First-principles data

## Be3CdS3Se [R3m, #160]
BEEF-vdW results
volume: 17.8 Å³/atom